Computed values

crystal, symmetry, case, method, result
Cr₆Re₅C₇, P6̄m2, -, r2SCAN meta-GGA, calculated bandgap 0.00 eV
MnVO₄, P1̄, -, r²SCAN+U, mass per unit volume 4.63 g cm⁻³; energy relative to competing phases 21 meV/atom
YbOCl, P213, -, r²SCAN+rVV10, average volume per atom 17.1 Å3/atom
La5C2I9, Iba2, "gap: HSE06, wavelength: 589, thickness: 500", "r²SCAN+rVV10 with independent particles and HSE06's gap, at long wavelengths", independent-particle refractive index in the long-wavelength limit 2.41; independent-particle birefringence Δn in the long-wavelength limit 0.125
NaFeI₂F₂, I4₁22, -, r²SCAN+U, magnetization M 0.00 μB per atom
Tl₂PdI₄, P2₁/c, -, r²SCAN+rVV10, energy relative to competing phases 32 meV/atom
TlCuFe₂S₄, Fmm2, -, r²SCAN+rVV10, largest atom-resolved magnetic moment 3.33 μB; μ_0M_s 0.00 T; ferromagnetic stabilization energy relative to the lowest competing magnetic order -447 meV per magnetic atom
Mn(NH3)2Br2, C2/m, -, r²SCAN+rVV10, magnetization M 0.00 μB per atom
AgCuIBr, R3m, -, r²SCAN+rVV10, mass per unit volume 6.07 g cm⁻³; energy relative to competing phases 19 meV/atom; E_coh 2.85 eV atom⁻¹
Sr₃Bi₂Fe₂O₉, C2/m, -, r²SCAN+U, largest atom-resolved magnetic moment 3.75 μB; μ_0M_s 0.00 T; magnitude of the spin polarisation of the Fermi-level density of states 0.0 %; ferromagnetic stabilization energy relative to the lowest competing magnetic order -196 meV per magnetic atom
CrWF6, R-3, -, "r²SCAN+rVV10 fit to orders, mean field", Curie temperature T_C in the mean-field approximation (energy-mapping method) 167 K
SrBiO₂Cl, Cmcm, -, an optimally tuned hybrid (PBE-based), tuned short-range Hartree–Fock exchange fraction 21.6 %; spatial spread of the Wannier orbital on which the hybrid functional is tuned 1.15 Å²
Rb₂Cu₃GaTe₄, C222, -, HSEsol, calculated bandgap 1.14 eV
BeHF, Cmcm, -, r²SCAN+rVV10, "calculated monolayer E_g,dir − E_g 0.20 eV; monolayer ionization potential 8.03 eV; vacuum level difference across the freestanding monolayer 0.00 eV; calculated band gap increase from bulk to freestanding monolayer 0.49 eV; isolated-layer net areal moment density m/A 0 μB per nm²"
RhSeI, P63mc, -, HSE06 hybrid DFT, calculated bandgap 0.68 eV
cesium hexabromotungstate(IV) (Cs₂WBr₆), I4/mmm, -, r²SCAN+rVV10, magnetization M 0.00 μB per atom
Tl₂Fe₂Cr₂O₁₁, R3m, -, r²SCAN+U, largest atom-resolved magnetic moment 3.84 μB; μ_0M_s 0.00 T; ferromagnetic stabilization energy relative to the lowest competing magnetic order -205 meV per magnetic atom
selenium dibromide (SeBr₂), Pnn2, -, HSE06 hybrid DFT, calculated direct band gap 2.09 eV
ScMgB, P3̄m1, -, r2SCAN meta-GGA, average volume per atom 16.6 Å3/atom
GdCo4ZnSi3, P4/mmm, -, r2SCAN meta-GGA, average volume per atom 12.9 Å3/atom
ZrMnGe, P6̄2m, -, r2SCAN meta-GGA, mass per unit volume 7.05 g cm⁻³; energy relative to competing phases -105 meV/atom; E_coh 4.98 eV atom⁻¹; DOS(E_F) 0.34 per eV per atom
MnIrGe, P-62m, -, r2SCAN meta-GGA, largest atom-resolved magnetic moment 3.93 μB; μ_0M_s 1.04 T; magnitude of the spin polarisation of the Fermi-level density of states 16 %; ferromagnetic stabilization energy relative to the lowest competing magnetic order 40 meV per magnetic atom
Tl2Pb2Sb2Te3, R-3m, no spin, r²SCAN+rVV10, mass per unit volume 7.70 g cm⁻³; E_coh 2.94 eV atom⁻¹; DOS(E_F) 0.11 per eV per atom
AgS₂, Pa3̄, -, DFT (PBE), mass per unit volume 4.69 g cm⁻³; energy relative to competing phases 23 meV/atom; E_coh 2.89 eV atom⁻¹; DOS(E_F) 0.47 per eV per atom